compound, space group, system, functional, remark, result
V3Zn6Al2Ga, #12, pressure: 8 GPa, DFT-r2SCAN, -, mean density of states in a window of roughly ±0.4 eV centred on EF 0.311 states/eV per atom
ZrAsSe, #12, -, DFT-PBEsol, -, mean density of states in a window of roughly ±0.4 eV centred on EF 0.194 states/eV per atom
SnPbGe7Si, #8, -, DFT-HSE06, -, mean density of states in a window of roughly ±0.4 eV centred on EF 0.023 states/eV per atom; mixing energy relative to Sn2Ge7Si and Pb2Ge7Si in the Imm2 structure 0.848 meV/atom
CrRu2, #139, -, DFT-HSE06, -, mean density of states in a window of roughly ±0.4 eV centred on EF 0.948 states/eV per atom; max. Γ phonon freq. (computed cell) 263.3 cm-1
Ca3W2N6, #139, -3.6% biaxial strain parallel to (001), DFT-r2SCAN, -, mean density of states in a window of roughly ±0.4 eV centred on EF 0.090 states/eV per atom; energy relative to the unstrained structure 41.05 meV/atom; mean in-plane normal stress in the tension-positive convention -13.64 GPa
MgZnIn, #216, -, DFT (LDA), -, mean density of states in a window of roughly ±0.4 eV centred on EF 0.353 states/eV per atom
NiSi2, #64, -, DFT (LDA), -, mean density of states in a window of roughly ±0.4 eV centred on EF 0.309 states/eV per atom
Pb3Zn2HgTe6, #12, -, DFT-PBEsol, -, mean density of states in a window of roughly ±0.4 eV centred on EF 0.268 states/eV per atom; Hill-averaged shear modulus GH 16.34 GPa; Young's modulus E in the Hill approximation 44.10 GPa; VRH Poisson's ratio 0.349; longitudinal sound velocity vl (polycrystalline) 2.908 km/s; S-wave velocity of the polycrystalline material 1.399 km/s
ZrTiPd, #63, -, optB88-vdW, -, mean density of states in a window of roughly ±0.4 eV centred on EF 0.803 states/eV per atom; max. Γ phonon freq. (computed cell) 263.7 cm-1; mixing energy relative to Zr2Pd and Ti2Pd in the I4/mmm structure 37.13 meV/atom
NaLi2O9, #44, -, DFT-HSE06, -, mean density of states in a window of roughly ±0.4 eV centred on EF 0.202 states/eV per atom; mixing energy relative to LiO3 and NaO3 in the Imm2 structure 1.760 meV/atom
Hf2ZrTi3Nb3Pd3, #35, -, DFT-r2SCAN, -, mean density of states in a window of roughly ±0.4 eV centred on EF 0.922 states/eV per atom; max. Γ phonon freq. (computed cell) 246.4 cm-1; mixing energy relative to HfTiNbPd and ZrTiNbPd in the P4mm structure 0.408 meV/atom
PdRhCo3, #65, -, DFT-PBEsol, -, mean density of states in a window of roughly ±0.4 eV centred on EF 1.271 states/eV per atom; spin polarisation in the vicinity of the Fermi level -36.05 %; Hill-averaged shear modulus GH 107.6 GPa; Young's modulus E in the Hill approximation 279.6 GPa; max. Γ phonon freq. (computed cell) 262.6 cm-1; maximum site-projected spin moment 1.836 μB
VWN2, #189, -, revTPSS, -, mean density of states in a window of roughly ±0.4 eV centred on EF 0.498 states/eV per atom
CaMgRh2N2, #69, -, AM05, -, mean density of states in a window of roughly ±0.4 eV centred on EF 0.402 states/eV per atom; mixing energy relative to CaRhN and MgRhN in the P42/mmc structure 11.50 meV/atom
Pd2InF8, #12, +1% strain applied along the [010] axis, DFT-r2SCAN, -, mean density of states in a window of roughly ±0.4 eV centred on EF 0.222 states/eV per atom; energy relative to the unstrained structure 0.440 meV/atom; uniaxial stress (tension positive) 1.272 GPa
Cd2Y6Ga3Si, #107, -, DFT (LDA), -, mean density of states in a window of roughly ±0.4 eV centred on EF 0.578 states/eV per atom
Ni3O8, #148, -, DFT-HSE06, not the ground state, mean density of states in a window of roughly ±0.4 eV centred on EF 0.160 states/eV per atom; spin polarisation in the vicinity of the Fermi level 100 %; maximum site-projected spin moment 1.646 μB
Ti3RuCoCu, P4mm, -, DFT-HSE06, -, mean density of states in a window of roughly ±0.4 eV centred on EF 0.578 states/eV per atom
BaCuSn3, #107, -, DFT-PBEsol, -, mean density of states in a window of roughly ±0.4 eV centred on EF 0.303 states/eV per atom
Nb6CuAg3, #38, -, DFT-r2SCAN, -, mean density of states in a window of roughly ±0.4 eV centred on EF 0.598 states/eV per atom; max. Γ phonon freq. (computed cell) 246.5 cm-1; mixing energy relative to Nb3Cu2 and Nb3Ag2 in the I4/mmm structure 16.66 meV/atom
hexagonal VB2, -, -, mBEEF, -, mean density of states in a window of roughly ±0.4 eV centred on EF 0.368 states/eV per atom
Mn2NiGe, #123, -, DFT-PBEsol, -, mean density of states in a window of roughly ±0.4 eV centred on EF 0.874 states/eV per atom; spin polarisation in the vicinity of the Fermi level -0.43 %; maximum site-projected spin moment 2.278 μB
NiPt2Ag3Bi6, #148, -, WC, -, mean density of states in a window of roughly ±0.4 eV centred on EF 0.393 states/eV per atom
Hf2V4CN5, #156, fixed Hf2Ti4CN5 cell, DFT-PBEsol, -, mean density of states in a window of roughly ±0.4 eV centred on EF 0.672 states/eV per atom